DFT results

## Mg5Be2B13 (R-3m)
GGA-PBE results
formation energy: -0.01 eV per atom

## Hf4ZrO10 (R-3m)
r²SCAN results
formation energy: -3.71 eV per atom

## KLuMn2O6 (Cmmm)
r²SCAN results
formation energy: -2.42 eV per atom

## 12R-Ba4CeMn3O12
r²SCAN results
formation energy: -2.84 eV per atom